Simulation summary

DFT (LDA) predicts that InSnTe3 in P-31m has a ΔH_f of -0.2 eV atom⁻¹.

DFT-PBEsol predicts that rhombohedral Au2SbSn in #166 has a ΔH_f of -0.1 eV atom⁻¹.

DFT (r2SCAN) predicts that trigonal Cu3Ga2Ir4 in #164 has a ΔH_f of -0.1 eV atom⁻¹.

optB88-vdW gives cubic Au5Sr in #216 a ΔH_f of -0.5 eV atom⁻¹.

DFT-PBEsol gives AcCuOTe in P4/nmm a ΔH_f of -1.9 eV atom⁻¹.

hybrid DFT (HSE06) predicts that hexagonal GePt2 in #194 has a ΔH_f of -0.4 eV atom⁻¹.

mBEEF gives tetragonal InNbZr in #107 a ΔH_f of -0.1 eV atom⁻¹.

PET-OMAD-S (machine-learned potential) gives cubic Cu3Se4Ta in #215 a ΔH_f of -0.3 eV atom⁻¹.